Computed values

According to HSE06, Ti on Zr's site next to interstitial F in monoclinic ZrO2 [P21/c] (charge -2, spin 1/2, about C1 symmetry, nucleus: O with 1 Ti at 2.00 Å and 2 Zr at 2.03 to 2.04 Å, 2.0 Å from the atom with the most spin) has an isotropic ¹⁷O HFCC of 4.67 MHz, a ¹⁷O anisotropic HFCC A_aniso (A∥ = A_iso + 2A_aniso) of -2.15 MHz, a ¹⁷O nuclear quadrupole coupling e²Qq/h of 1.77 MHz, a η of 0.58, a local spin population from Voronoi analysis of 0.016 electrons and a site-projected net spin of s character (PAW sphere) of -0.001 electrons.

According to HSE06, the (V(O) + Cu(Zn)) complex in ZnO (charge 0, spin 1/2, about Cs symmetry) (remark: this charge is never the stable one) has a sum of Cu atomic spin populations of 0.78 electrons, a sum of O atomic spin populations of 0.22 electrons and a sum of Zn atomic spin populations of 0.00 electrons.

According to binary-encounter-Bethe (BEB) theory on G0W0 levels//ωB97X-D3(BJ), gaseous SiF3(dmp) (name: (3-dimethylaminopropyl)trifluorosilane) (remark: not checked against measurements) has a 100 eV total electron ionisation (EI) cross-section of 21.4 Å², a 200 eV total electron ionisation (EI) cross-section of 17.9 Å², a 500 eV total electron ionisation (EI) cross-section of 10.9 Å² and a 1000 eV total electron ionisation (EI) cross-section of 6.75 Å².

At the scalar-relativistic PBE0 level, the isolated neutral La–Pb diatomic system (lowest electronic state found, head-on collision, by centre-of-mass energy) (remark: not checked against measurements) shows a minimum interatomic separation R_min in a collision at 300 eV of 1.055 Å, a minimum interatomic separation R_min in a collision at 1000 eV of 0.791 Å and a minimum interatomic separation R_min in a collision at 3000 eV of 0.582 Å.

At the rev-vdW-DF2 level, HCOOH* → HCOO* + H*, Ru(0001), 3.1 Me-amd nm⁻² precoverage (1.59 nm² cell, Me-amd: N,N'-dimethylacetamidinate) (remark: this method missed its lab check on clean surfaces' barriers; any barrier to entering the layer is left out) shows a TS energy vs. gas-phase reactant of -0.40 eV.

According to PBEsol ΔSCF on r2SCAN+rVV10 geometries, a C atom (in C5H5Co; bonded to H, 2 C and Co; one of 5 alike) of the adsorbed product of the step CoCp2 → Co(C5H5)* + C5H5* on clean Mo(110) (coverage 0.89 per nm²) (remark: not checked against measurements; the product may have lower forms) has a work-function-corrected C 1s binding energy shift vs. C with 4 bonded H neighbours in CH4 vapour (Φ of the adsorbate-free surface added) of -1.49 eV.

At the r2SCAN on HSE06 geometries level, the (H(i) + Ti(Hf)) complex in HfO2 [Pca21, No. 29] (charge +2, spin 1/2, about C1 symmetry, nucleus: O with 1 Ti at 1.89 Å and 2 Hf at 2.23 to 2.55 Å, 2.23 Å from the atom with the most spin) (remark: the electron may be partly the host's own; in a test radical the isotropic part was over 25% off the all-electron value) shows an isotropic ¹⁷O HFCC of -70.5 MHz and a ¹⁷O anisotropic HFCC A_aniso (A∥ = A_iso + 2A_aniso) of -69.3 MHz.

According to LAK on r2SCAN geometries, an O atom (bonded to 3 Ga at 1.85 to 1.90 Å) (the lower in coupling of 2 such) in non-crystalline Ga-Zn oxide of metal composition Ga:Zn = 5:1 (defect-free, quenched sample 3) (remark: such values missed their lab check; a learned potential made the glass) has a ¹⁷O NMR quadrupolar coupling parameter C_Q of 4.71 MHz.

At the PBEsol on r2SCAN geometries level, interstitial Ir in amorphous GeS2 (charge +1, mean over cells) (remark: not checked against measurements; a learned potential made the glass; the guest binds to a flaw of the glass in some cells; a lower path may be missing) shows a migration barrier over 10 Å from the lowest-energy site of 2.93 eV.

At the rev-vdW-DF2 level, the band of the Si-H stretch of SiH bonded to three Si (one mode per cell) at the reacting site after the step SiH2Cl2(g) → SiHCl2* + H* (at an adatom and the nearest rest atom (bare Si and bare Si)) on clean Si(111)-2×2 with adatoms (1.5 nm² cell) (remark: not checked against measurements; the product may have lower forms) shows an out-of-plane IR intensity per cell of 5.1 km/mol.

According to r²SCAN, the recoil ejection of N from the surface of bare tetragonal W2N(001), of the β-Mo2N type (kick along the outward normal to the N atom, which has 5 N-W bonds to the surface and is outermost, 1.46 nm² cell at 0 K) (remark: not checked against measurements) has a neutral N removal energy at frozen geometry of 8.16 eV.

According to HSE06 on r2SCAN+rVV10 geometries, GaN (wurtzite), Mg content 16.7% and Si content 16.7% of cation sites ((0001) film at 0% biaxial strain, one quasi-random Ga32Mg8Si8N48 cell, uniform polarization reversal through the layered hexagonal structure) has a calculated band gap (at the transition state) of 2.97 eV.

At the r2SCAN+rVV10 level, layered hexagonal (held flat) GaN with Mg on 8.33% of the cation sites and Zr on 8.33% of the cation sites (clamped to the wurtzite phase's (0001) plane at -2% biaxial strain, one quasi-random Ga40Mg4Zr4N48 cell) (remark: not checked against measurements) shows an a of 3.168 Å and a lattice constant c of 5.207 Å.

At the r2SCAN with semicore states level, an In atom (bonded to 6 O at 2.06 to 2.29 Å) (the higher in coupling of 2 such) in amorphous 10:1:1 indium-gallium-zinc oxide (defect-free, quenched sample 5) (remark: such values missed their lab check, which had only other elements; a learned potential made the glass) shows a C_Q (e²qQ/h) of ¹¹⁵In of 200 MHz.

According to r2SCAN+rVV10, a C atom (bonded to 2 O and C, and to O of the surface) of intact adsorbed acetic acid on bare α-Al2O3(1-102) (coverage 0.82 per nm²) (remark: at best metastable, as a reacted form is lower) has a length of the shortest carbon–oxygen bond of 1.29 Å, a longest C–O bond length of 1.55 Å, a r(C-C) of 1.50 Å, a C(adsorbate)-O(surface) bond distance of 1.51 Å and a perpendicular height above the outermost heavy atom of the adsorbate-free substrate of 1.4 Å.

At the r2SCAN+rVV10 level, the band of the umbrella of CH3 bonded to N (mixed with the antisymmetric deformation of CH3 bonded to N; 7 modes per cell) at the reacting site after the step Hf-O-H* + Zr(NMe2)4 → Hf-O-Zr(NMe2)3* + HNMe2 (earlier: HfCl4 binds at O-H and loses Cl as HCl, then H2O replaces the grafted group's Cl with OH, releasing HCl (three times)) on α-cristobalite SiO2(101) with a single-silanol density of 4.9 nm⁻² (1.6 nm² cell) (remark: such values missed their lab check in r2SCAN+rVV10; the product may have lower forms) shows a harmonic vibrational frequency of the band's lowest mode of 1418 cm^-1 and a harmonic frequency ω of the band's highest-frequency mode of 1456 cm^-1.

According to r2SCAN+rVV10, the reaction Ga-O + HBr → Ga-Br + H-O of one molecule with one Ga-O bond in amorphous Ga2O3 (at one 1.96 Å bond picked for a low transition state, with the attacked Ga bonded to 5 O, and the leaving O to 3 Ga at angles of 95° and 106° to the bond) (remark: this method missed its lab check on reaction energies; a learned potential made the glass; other bonds change too; the search is unsure in glasses with a metal; the molecule falls apart with no barrier; includes a lasting rearrangement of the glass) has a ΔG_rxn (25 °C, each gas at 1 bar) of -0.28 eV, a ΔG_rxn (400 °C, each gas at 1 bar) of 0.32 eV and a ΔG_rxn (900 °C, each gas at 1 bar) of 1.10 eV.

According to transition-state theory with Eckart tunneling on PW6B95-D3(BJ)//ωB97X-D3(BJ), the gas-phase ligand exchange Co(CH2CHCH2)(CO)3 + SiH2I2 → CoI(CO)3 + SiH2ICH2CHCH2 (remark: not checked against measurements; needs a change of spin, so may be far slower; another path, which needs no crossing of spins, may set the rate) has a log₁₀ k∞ at 100 °C (triplet PES, k∞ in cm³ molec⁻¹ s⁻¹) of -27.5, a log₁₀ k∞ at 200 °C (triplet PES, k∞ in cm³ molec⁻¹ s⁻¹) of -24.6, a log₁₀ k∞ at 300 °C (triplet PES, k∞ in cm³ molec⁻¹ s⁻¹) of -22.7 and a log₁₀ k∞ at 400 °C (triplet PES, k∞ in cm³ molec⁻¹ s⁻¹) of -21.4.

According to transition-state theory with Eckart tunneling on PW6B95-D3(BJ)//ωB97X-D3(BJ), the gas-phase protolysis Hf(N(CH3)2)4 + CH3CH(CH3)OH → Hf(CH3CH(CH3)O)(N(CH3)2)3 + HN(CH3)2 (remark: the same calculation in ωB97M-V missed its lab check on rates; overstated, as the saddle lies below the reactants) has a common logarithm of the high-pressure limiting rate coefficient in cm³ molecule⁻¹ s⁻¹ at 100 °C of -10.9, a common logarithm of the high-pressure limiting rate coefficient in cm³ molecule⁻¹ s⁻¹ at 200 °C of -12.1, a common logarithm of the high-pressure limiting rate coefficient in cm³ molecule⁻¹ s⁻¹ at 300 °C of -12.8 and a common logarithm of the high-pressure limiting rate coefficient in cm³ molecule⁻¹ s⁻¹ at 400 °C of -13.3.

At the HSE06 ΔSCF level, an O atom (bonded to 2 Hf at 1.94 to 1.97 Å with an angle of 118°; 2.9 Å from the defect's centre; 6.2 Å into the amorphous HfO2 from the interface) at an O vacancy (charge 0; 5.5 Å into the amorphous HfO2 from the interface) in a stack of bilayer of a-HfO2 on top of a-In3GaZn2O8 (remark: atoms' shifts narrowly missed their lab check; one small model of the interface) shows an O 1s core-level shift with respect to the mean binding energy in the interior of a-HfO2 without the defect of -0.82 eV.

According to ωB97X-D3(BJ), the gas-phase conversion of WOCl4 to WO(SiCl3)Cl3 via silylation by Si2Cl6 with release of SiCl4 has an activation entropy ΔS‡ at 298 K and 1 bar for the singlet pathway from isolated reactants of -196.7 J/(mol K) and a zero-point vibrational energy contribution to the enthalpy of activation from separated reactants along the singlet path of 2.3 kJ mol⁻¹.

At the HSE06 ΔSCF on r2SCAN+rVV10 geometries level, a C atom (in C6H17HfN2O; bonded to 3 H and C; one of 2 alike) of the adsorbed product of the step O-Hf(NEtMe)3* + H2O → O-Hf(NEtMe)2(OH)* + HNEtMe (earlier: Hf(NEtMe)4 binds at O-H and loses NEtMe as HNEtMe) on amorphous InGaZnO4 bearing 6.9 OH groups per square nanometer (coverage 0.86 per nm²) (remark: not checked against measurements; one small patch, and a learned potential made the glass; the surface is metastable, as it has a lower form; the product may have lower forms) shows a BE(C 1s) − BE(C 1s of C bonded to 3 H and one C in Hf(NEtMe)4 gas) of -1.10 eV.

According to r²SCAN, F(i) migration in Ta5N6 [P63/mcm, No. 193] (at the highest saddle for diffusion along [001], F next to 3 Ta and 6 N) (remark: the real crystal is probably full of vacancies, unlike this ideal one; rough, from a coarse k-mesh) has a V_rel of 11.2 Å^3.

At the r²SCAN level, a Ga atom (bonded to 4 O; 3.87 Å from the defect) at interstitial H (charge -1; as H on metal; nearest metals Ga at 1.6 Å, Ga at 1.9 Å, Ga at 2.6 Å, Ga at 2.9 Å and Ga at 3.0 Å) in non-crystalline In-Ga oxide of metal composition In:Ga = 1:5 (remark: not checked against measurements; a learned potential made the glass; usually not the lowest form at this charge; without the cell's charged background, about 0.2 eV higher per unit of positive charge; with the core hole its sign may differ) shows a Ga 1s BE shift (initial state only) vs. mean Ga BE of the defect-free film of -0.13 eV and an initial-state ΔBE(Ga 1s) vs. the same atom without the defect of -0.31 eV.